a T-phase (P42/nmc) Hf0.5Zr0.5O2 (110) film with 4 layers of metal ions and vacuum on both sides (Miller indices referred to a 3.6 × 3.6 × 5.2 Å cell, alternating Hf and Zr planes, 2 H2O adsorbed per 26 Å² cell on each surface) was studied in one-shot HSE06 on r2SCAN+rVV10 orbitals and geometries (remark: not checked against measurements; sensitive to the arrangement of H; the k-mesh can miss a band edge), where its electron affinity (from the bulk band edge, mean of both faces) equals 0.59 eV.
a free-standing (100) film of 6 cation layers cut from polar orthorhombic (Pca21) ZrO2 (polar axis c, with 2 NH3 taken up on each face per 26 Å² cell) was studied in r2SCAN+rVV10 (remark: not checked against measurements; the lowest empty level may be a vacuum state; sensitive to the arrangement of H; the k-mesh can miss a band edge), where its electron affinity (mean of both faces) equals 0.49 eV and its calculated band gap (counting any surface states) equals 3.97 eV.
a free-standing (010) slab of polar orthorhombic (Pca21) HfO2 with 6 cation layers (polar axis: c, in-plane lattice: relaxed, reference area: as cut, adsorbates: none) was studied in r2SCAN+rVV10 (remark: not checked against measurements; the k-mesh can miss a band edge), where its electron affinity (from the bulk band edge, mean of both faces) equals 2.94 eV.
Within one-shot HSE06 on r2SCAN+rVV10 orbitals and geometries, a freestanding (100)-oriented rutile TiO2 (P42/mnm) film 8 cation layers thick (no adsorbates) (remark: not checked against measurements; one-shot gaps come out too wide in this compound; the k-mesh can miss a band edge) is found to have an electron affinity (mean of both faces) of 4.49 eV and a calculated band gap (counting any surface states) of 4.03 eV.